Within PBEsol, Co2MoTi3 (space group Cmmm, #65) is found to have a total magnetic moment per atom of 0.0 Bohr magnetons per atom.
Within MS2, a Ge substitutional on Si (Ge_{Si}) (site 2 of 2) in P4PdSi3 (space group I-42m, #121) (1 in 12) (remark: doubtful: it includes the strain energy of another functional's geometry) is found to have a substitution energy of 0.4 eV.